Simulation summary

ScTiSi (scandium titanium silicide) (P4/nmm, no. 129) by r²SCAN → formation energy -0.74 eV per atom